DFT results

DFT (PBEsol) gives VInSr2O6 (Fm-3m, No. 225) (sheared by +0.75% between the [110] and [001] axes) (remark: doubtful) an electron effective mass m* of 2.08 mₑ. PET-OMAD-S (machine-learned potential) gives Al2NP (P3m1, No. 156) (biaxially strained by +1% in the (11-20) plane) a lowest zone-center optical phonon frequency (negative if imaginary) of 149.9 cm^-1. DFT (PBEsol) gives TiZrN2O (Cm, No. 8) (under 20 GPa pressure) a lattice constant a of 12.80 Å, a lattice parameter b of 3.097 Å, a unit cell dimension c of 7.790 Å, a ρ_calc of 6.037 g/cc, an average nearest-neighbor distance ⟨d_NN⟩ of 1.987 Å and a distance from nitrogen to the closest atom in its first coordination shell of 1.878 Å. EAM (force field) predicts that η2-CuAl (biaxially strained by +1.2% in the (001) plane) has an energy relative to the unstrained structure of 3.665 meV per atom and an average of the two in-plane principal stresses (tension taken as positive) of 3.400 GPa. SCAN gives InGaAs2 (P4/mmm, No. 123) (remark: doubtful: it includes the strain energy of another functional's geometry) a ΔH_f of 0.19 eV/atom. MACE-MPA-0 (machine-learned potential) predicts that SnGeSi6 (Pm, No. 6) has a ΔH_f of 0.07 eV/atom. DFT (PBE) gives Zn2CdMg3Se6 (P3m1, No. 156) a lattice constant a of 4.200 Å, a unit cell dimension c of 20.63 Å, a ρ_calc of 4.162 g/cc, an average nearest-neighbor distance ⟨d_NN⟩ of 2.547 Å, a distance from selenium to the closest atom in its first coordination shell of 2.483 Å and a maximum distance from Se to its first-shell neighbors of 2.671 Å. PBE0 predicts that CdMnTe2 (Cmmm) has a net magnetic moment μ of 0.02 μB/atom.